{"formula": "near-interfacial O_i defect in an a-HfO₂/a-InGaZn₄O₇ stack", "case": "0.5 Å from interface 1 in a-InGaZn₄O₇, bonded to 2 O for q = +2 and to 2 Hf + 1 Zn for q = -2", "xc": "HISS", "remark": "one site in one model; shallow levels aren't counted; includes a wider rearrangement of the stack; the defect moves or rebonds away from this site; its depth differs with its charge", "thermodynamically stable charge state with EF at the valence band maximum of amorphous InGaZn₄O₇ [e]": 2, "defect charge state with the Fermi level at the conduction band edge of amorphous InGaZn₄O₇ [e]": -2}